DFT results

crystal	case	method	remark	result
missing oxygen atom in amorphous In-Zn oxide with an In-to-Zn atomic ratio of 1:1	mean over samples, EF = E_CBM, vs. ½O₂	hybrid DFT (HSE06)	a learned potential made the glass; not checked against measurements	combined formation (lowest) and long-range migration energy, E_f + Eb, in the +2 charge state 2.77 eV
gas-phase reaction ScCl3(AsH3) → ScCl3 + AsH3	-	PBE0-D3(BJ)	-	Sc-As bond length to the leaving ligand in the reactant 2.804 Å; total Wiberg-Mayer bond order to the leaving ligand 0.44; relaxed force constant of the bond that breaks 57 N/m; QTAIM charge of the leaving ligand in the reactant 0.11 e; electronic dissociation energy to frozen fragments 94 kJ mol⁻¹